Simulation summary

We ran DFT-PBEsol on RbLiZnS₂ (C2/c) and found that its calculated band gap is 2.72 eV.
We ran DFT-r2SCAN on HfVB₄ (Pmma) (2 + 2 superlattice) and found that its resistivity at 300 K is 30.8 μΩ cm.
We ran DFT-HSE06 on B1 zinc oxide (+1% uniaxial strain along [001]) and found that its density is 6.903 g/cm³, its mean distance to the nearest neighbour is 2.129 Å, its shortest distance from Zn to its first shell of neighbours is 2.129 Å, its longest distance from Zn to its first shell of neighbours is 2.159 Å and its mean transverse strain is -0.363 %. Experiment gives unstrained ZnO (rock salt, Fm-3m) a density of 6.91 g/cm³.
We ran rev-vdW-DF2 on Ni₇Ag (Fm3̄m) and found that its volume is 11.5 Å³ per atom.
When Hf2SSe2Te (P3m1) (-0.75% uniaxial strain along [11-20]) is calculated with r2SCAN+D3(BJ), the density of states within about 0.2 eV of the Fermi level is 0.181 states/eV per atom, the energy relative to the unstrained cell is 0.546 meV/atom and the uniaxial stress, positive in tension is -0.795 GPa.
When Cd₂Ag₃ (Immm) is calculated with DFT (LDA), the formation energy is -0.07 eV per atom.
We ran r2SCAN+D3(BJ) on ordered Nb₂Te₀.₇₅S₀.₂₅ (I4mm) and found that its density of states within about 0.4 eV of the Fermi level is 0.596 states/eV per atom, its highest zone-centre vibration of the computed cell is 315.2 cm⁻¹ and its energy of mixing from Nb2Te and Nb2S in the P4/nmm structure is 10.24 meV/atom.
When Mg₂LaCu₂ (I4/mmm) (on the lattice of Mg2LaPt2) is calculated with r2SCAN+SOC, the density of states within about 0.2 eV of the Fermi level is 0.611 states/eV per atom.
We ran DFT-PBEsol on TaNi₂Si₂ (I4/mmm) (on the lattice of HfNi2Si2) and found that its density of states within about 0.2 eV of the Fermi level is 0.463 states/eV per atom.
When tin telluride (SnTe) (R3̄m) (+0.75% biaxial strain in the (0001) plane) is calculated with optPBE-vdW (remark: without LO-TO splitting), the highest zone-center phonon frequency is 158 cm⁻¹.
When La₂SnSe (R3̄m) is calculated with PET-OMat-S (machine-learned potential), the formation energy is -1.35 eV per atom.
We ran PET-OMat-S (machine-learned potential) on GdTaO4 (P2/c) (-2% biaxial strain in the (001) plane) and found that its lowest optical phonon at the zone centre (negative if imaginary) is 104.5 cm⁻¹.